Calculated properties

C1 (CaF2-type) CoSi2 with Ta substituted on Co sites at the Σ11 (113)[1-10] symmetric tilt grain boundary (A = 0.94 nm² per solute) was studied in RPBE (remark: not checked against measurements; the fracture surfaces are metastable), where its Rice-Wang change in cleavage work per impurity atom (negative when embrittling), impurity left in place on cleavage equals 0.54 eV.
Within RPBE on r2SCAN geometries, gallium interstitial in amorphous TaN (largest-void insertion with ionic relaxation, mean of the per-site values) (remark: the same calculation in r2SCAN missed its lab check; a learned potential made the glass; the glass settled further at some sites; single hops understate the barrier to diffusion) is found to have a minimum migration energy for one hop of 1.54 eV and a solution energy at the saddle point of the lowest-barrier hop, relative to bulk Ga of 2.95 eV.
Within harmonic transition-state theory on rev-vdW-DF2, CH3C(O)CHC(CH2)O ligand transfer from adsorbed Cu(CH3C(O)CHC(CH2)O)(P(CH3)3) to the Cu(111) surface leaving adsorbed Cu(P(CH3)3) (remark: this method missed its lab check on barriers) is found to have a log10(kf/s⁻¹) at 200 °C of 8.2, a log10(kf/s⁻¹) at 300 °C of 8.9, a log10(kf/s⁻¹) at 400 °C of 9.4 and a common logarithm of the rate constant of the back reaction in s⁻¹ per site, at 300 °C and unit coverages of 12.8.
Within ωB97M-V//ωB97X-D3(BJ), the gas-phase dissociation GaH2(NMe3)⁺ → GaH2 + NMe3⁺ (remark: not checked against measurements) is found to have an E_diss at 0 K of 3.34 eV.
A Ga atom (bonded to 4 O; 3.61 Å from the defect) at an O vacancy holding one H (charge +1; as H on metal; the missing O was bonded to 1 In, 1 Ga and 2 Zn; nearest metals Ga at 1.8 Å, Zn at 1.9 Å, In at 2.4 Å, Zn at 2.6 Å and Ga at 3.6 Å) in a-InGaZnO (In:Ga:Zn = 1:3:2) was studied in r2SCAN meta-GGA (remark: such values missed their lab check; a learned potential made the glass), where its ⁷¹Ga quadrupolar coupling constant C_Q equals 27.9 MHz and its EFG tensor asymmetry equals 0.52.
Within PBEsol ΔSCF on r2SCAN+rVV10 geometries, a C atom (in C2H6B; bonded to 3 H and B; one of 2 alike) of reacted BMe3 (split into C2H6B (on Si) and CH3 (on Si)) on p(2×2) asymmetric-dimer reconstruction of clean Si(100) (coverage 0.85 × 10¹⁴ cm⁻²) (remark: not checked against measurements; other products may be lower) is found to have a core-level C 1s binding-energy shift (relative to C bonded to 3 H and B in gaseous BMe3) of -0.75 eV.
inward diffusion of P at the Al-terminated Al3Ta(110) surface (1.4 P atoms/nm², from its most stable site on the surface to that 2.15 to 5 Å deep) was studied in RPBE on rescaled rev-vdW-DF2 geometries (remark: not checked against measurements; the saddle leads to a state with a displaced host atom), where its overall activation energy (no ZPE) equals 4.67 eV.
V_O defect in amorphous In-Ga-Zn oxide, In/Ga/Zn = 1/1/2 (sample #6 (162 atoms), Fermi level at the CBM, relative to ½O2) was studied in HSE06 (relaxed in HSE06) (remark: a learned potential made the glass; not checked against measurements), where its formation energy at the most stable site in charge state +2 equals 2.76 eV and its formation energy at the most stable site in charge state 0 equals 2.65 eV.
Within HSE06 on r2SCAN geometries, an O atom (bonded to 1 Ga and 2 Zn; 2.62 Å from the defect) at interstitial H (charge +1; as a hydroxyl; nearest metals Zn at 2.5 Å, Zn at 2.5 Å, Zn at 2.5 Å, In at 2.6 Å and Zn at 3.1 Å) in a-InGaZnO (In:Ga:Zn = 1:3:6) (remark: such values missed their lab check; a learned potential made the glass) is found to have an oxygen-17 quadrupolar coupling C_Q of 5.13 MHz.
AlN(10-10), with one OH on each top Al and one H on each top N, after replacing 4.3 OH per nm² by Cl (periodic surface cell, 0.93 nm² in area) was studied in HSE06//r2SCAN+rVV10 (remark: the starting surface has a lower form), where its valence band edge of the top half of the slab, referenced to the vacuum level equals -8.05 eV and its conduction band minimum of the slab's upper half relative to vacuum equals -2.21 eV.
Within rev-vdW-DF2, the reaction Ti(N(CH3)2)2* + H* → Ti(N(CH3)2)* + HN(CH3)2* on Al-terminated Al3Ti(110) (remark: the saddle is only one stage's, and another may be higher; DFT didn't follow the whole path) is found to have a length of the breaking Ti-N bond in the transition state of 2.96 angstrom, a d(N–H) at the transition state for the incipient bond of 1.03 angstrom, a ν‡ (magnitude of the imaginary frequency, fixed slab) of 107 1/cm, a net charge on the adsorbate at the saddle point (Bader partitioning) of 0.40 e and a zero-point vibrational energy correction to the forward reaction barrier of 0.13 eV.
Within ωB97M-V//ωB97X-D3(BJ), gaseous Rh(C2H4)(CO)⁺ (singlet, cation of: carbonyl(ethylene)rhodium) (remark: a ground state's spin is unsure) is found to have a ΔE(singlet → triplet) excluding zero-point energy of 0.06 eV.